Computed values

## Ca2TiTaO6 (C2/m)
r2SCAN+U results
quadrupole coupling size (Ti): 35.7 MHz
highest NQR line (Ti): 7.64 MHz
field gradient Vzz (Ta): 9.44 ×10²¹ V/m²
field gradient's asymmetry (Ta): 0.77
quadrupole coupling size (Ta): 723 MHz
highest NQR line (Ta): 145 MHz

## Cu2ZnF8 (P2_1/c)
DFT (r2SCAN) results
mean Bader charge (Cu): 1.61 e
mean Bader charge (Zn): 1.60 e
mean Bader charge (F): -0.60 e

## FeCr2Se4 (C2/m)
DFT (r2SCAN) results
largest spin moment within a sphere: 3.40 μB
experiment: ordered moment 3.4 μB (monoclinic, for Fe, neutron diffraction)

## Zr3RuCu2 (P4/mmm)
DFT (r2SCAN) results
unscreened plasma energy of free electrons: 3.79 eV
least unscreened plasma energy over polarisations: 2.58 eV
lowest plasmon: 13.90 eV
plasmonic quality −ε1/ε2 at 633 nm: 0.14
sunlight absorbed by an opaque piece: 43 %
daylight through a 10 nm film: 28 %

## K2Tl(CO3)2 (C2/m)
DFT (r2SCAN) results
plasma frequency: 2.20 eV
rms Fermi velocity: 5.68 ×10⁵ m/s
resistivity times mean free path: 57.3 ×10⁻¹⁶ Ω m²
lowest plasma frequency: 0.24 eV
highest plasma frequency: 3.79 eV
resistivity times mean free path along best axis: 19.3 ×10⁻¹⁶ Ω m²

## CaCrO4 (Cmcm)
DFT (r2SCAN) results
nearest neighbours (Cr–O): 1.62 Å
nearest neighbours (Ca–O): 2.34 Å

## Ba2Ag4ZnGa3 (P-4m2)
DFT (r2SCAN) results
electrons per atom (filled shells, Ba 5p): 6.0
band centre from the Fermi level (filled shells, Ba 5p): -13.70 eV
electrons per atom (filled shells, Ag 4d): 9.8
band centre from the Fermi level (filled shells, Ag 4d): -5.12 eV
electrons per atom (filled shells, Zn 3d): 10
band centre from the Fermi level (filled shells, Zn 3d): -7.54 eV

## PaPuP2 (R-3m)
DFT (r2SCAN) results
mean Bader basin volume (Pa): 20.8 Å³
mean Bader basin volume (Pu): 20.7 Å³
mean Bader basin volume (P): 24.6 Å³